Simulation summary

| crystal | space group | system | theory | tensile surface stress averaged over directions [N/m] |
|---|---|---|---|---|
| Ag2 Cd1 S4 Si1(010) | #31 | terminated by Ag<sub>2</sub>S<sub>2</sub> over SiS | DFT (r2SCAN) | 0.0 |